Calculated properties

fluorite SiO₂ / BKS (force field) / structural energy difference relative to the C2/c form: 759.2 meV atom⁻¹